DFT results

## Fe7 O12 Ta1 [No. 1]
DFT-r2SCAN results
theoretical density: 6.11 g/cm3
decomposition energy (negative if stable): 32 meV/atom
cohesive energy of the solid: 5.60 eV/atom

## Nd3 Sr1 Te4 [No. 186]
DFT-r2SCAN results
theoretical density: 6.40 g/cm3
decomposition energy (negative if stable): 13 meV/atom
DOS at the Fermi level: 0.55 per eV per atom

## Cs2GeSbS4I [P21]
r2SCAN+rVV10 results
theoretical density: 3.93 g/cm3
decomposition energy (negative if stable): 12 meV/atom
cohesive energy of the solid: 3.42 eV/atom

## Be1 Ni2 Si3 [No. 115]
DFT-r2SCAN results
theoretical density: 4.73 g/cm3
cohesive energy of the solid: 4.88 eV/atom
DOS at the Fermi level: 0.264 per eV per atom

## B1 Os2 [No. 194]
DFT-PBEsol results
theoretical density: 18.83 g/cm3
decomposition energy (negative if stable): 178 meV/atom
DOS at the Fermi level: 0.58 per eV per atom

## Pt3 Zr5 [No. 193]
DFT-r2SCAN results
theoretical density: 10.86 g/cm3
decomposition energy (negative if stable): 16 meV/atom
cohesive energy of the solid: 6.59 eV/atom
DOS at the Fermi level: 0.97 per eV per atom

## Co3Cm5NbO13 [No. 4]
r2SCAN+U results
theoretical density: 10.09 g/cm3
decomposition energy (negative if stable): 24 meV/atom

## Ag1 Bi1 Ge2 Se4 [No. 8]
r2SCAN+D4 results
theoretical density: 6.74 g/cm3
decomposition energy (negative if stable): 59 meV/atom

## In1 N1 Tl1 [No. 164], treated as non-magnetic
DFT-r2SCAN results
theoretical density: 8.31 g/cm3
cohesive energy of the solid: 2.88 eV/atom
DOS at the Fermi level: 0.334 per eV per atom

## Mg14CdZnO16 [P4/mmm]
DFT-r2SCAN results
theoretical density: 4.17 g/cm3
decomposition energy (negative if stable): 37 meV/atom
cohesive energy of the solid: 4.99 eV/atom

## H6 P6 Si22 Zn1 [No. 148]
DFT-r2SCAN results
theoretical density: 1.98 g/cm3
cohesive energy of the solid: 3.96 eV/atom

## Ca4 Mg1 Sr5 Te10 [No. 166]
DFT-r2SCAN results
theoretical density: 4.58 g/cm3
decomposition energy (negative if stable): 26 meV/atom
cohesive energy of the solid: 3.96 eV/atom

## AsPo2 [P21/c]
r2SCAN+rVV10 results
theoretical density: 8.27 g/cm3
decomposition energy (negative if stable): 111 meV/atom
cohesive energy of the solid: 2.55 eV/atom

## Cs2 Mo1 O3 [No. 63]
r2SCAN+U results
theoretical density: 5.54 g/cm3
decomposition energy (negative if stable): 130 meV/atom

## Fe2 Ni1 Si1 [No. 216]
DFT-r2SCAN results
theoretical density: 7.41 g/cm3
decomposition energy (negative if stable): 13 meV/atom
cohesive energy of the solid: 4.97 eV/atom
DOS at the Fermi level: 0.43 per eV per atom

## O6 Pb1 Rb4 Ti1 [No. 38]
r2SCAN+U results
theoretical density: 5.05 g/cm3
decomposition energy (negative if stable): 30 meV/atom